DFT results

Calculations on the (010) surface of CaBiS2Br (space group C2/m) (8.0 Å film) with PBEsol yield an electron affinity of 3.66 eV.
Calculations on the (110) KBaSb surface (space group F4̄3m) (thickness t = 17.3 Å) with LDA yield an electron affinity of 2.52 eV.
Calculations on the (112̄0) facet of iron carbodiimide (FeCN₂) (space group P6₃/mmc) (thickness t = 6.1 Å) with HSE06 (remark: not the ground state; doubtful) yield an electron affinity of 3.69 eV.
Calculations on the (010) Fe₂GeO₅ surface (space group Cmcm) (thickness t = 9.8 Å) with HSE12s (remark: doubtful) yield an electron affinity of 5.63 eV.
With PBEsol, we obtain for a two-dimensional crystal of W₂Mo₃S₉Se (remark: doubtful) an electron affinity of 3.92 eV.
Calculations on the (112̄0) NaF₃ surface (space group R3̄m) (thickness t = 5.6 Å) with HSE12 yield an electron affinity of 4.76 eV.
Calculations on the point defect V_F (q = 0) in a sheet of copper(III) fluoride (CuF₃) (32-atom supercell) with r2SCAN+D3(BJ)-ATM (remark: doubtful) yield an electron affinity of 8.72 eV.
With r2SCAN+D3(BJ), we obtain for the (100) Na₂TlPO₄ surface (space group I4̄2m) (thickness t = 5.6 Å) an electron affinity of 2.07 eV.